Simulation summary

Q: What does HISS give for a regular Ge-Ge bond with added H and OH near the interface of GeO2 on Ge(001) (1.1 Å into the Ge from interface 1) (remark: one site in one model; a lower structure may be missing; not checked against measurements)?
A: The binding energy (positive if bound) relative to a free H atom and a free OH radical (charge 0 before and after) is 4.91 eV, the binding energy (positive if bound) relative to a free H atom and a free OH radical (Fermi level at the VBM of Ge) is 4.91 eV, the binding energy (positive if bound) relative to a free H atom and a free OH radical (Fermi level at mid-gap of Ge) is 4.91 eV and the binding energy (positive if bound) relative to a free H atom and a free OH radical (Fermi level at the CBM of Ge) is 4.91 eV.